DFT results

| formula | space group | functional | net moment [μB per atom] |
|---|---|---|---|
| Ni6BeP2 | P-62m, hexagonal | r²SCAN | 0.0 |
| Rh3Ga | Pm-3m, cubic | r²SCAN | 0.0 |
| ZrNiRu2B2 | Cmmm, orthorhombic | r²SCAN | 0.0 |
| LaTiF7 | Pmmn, orthorhombic | r2SCAN+rVV10 | 0.0 |
| Mg4MoSiO9 | P-4m2 | GGA-PBE | 0.0 |
| La2ICl2 | C2/m, monoclinic | r2SCAN+rVV10 | 0.0 |
| Li3Y3Sb4 | I-43d, cubic | r2SCAN+rVV10 | 0.0 |
| Lu2HgF6 | Fm-3m, cubic | r²SCAN | 0.0 |
| TlNiCoS2 | I-4m2 | r²SCAN | 0.0 |
| Mg2FeRh3S8 | R3m | r²SCAN | 0.0 |
| Ba3As2S8 | C2, monoclinic | r²SCAN | 0.0 |
| RhZn2 | Cmcm, orthorhombic | r²SCAN | 0.0 |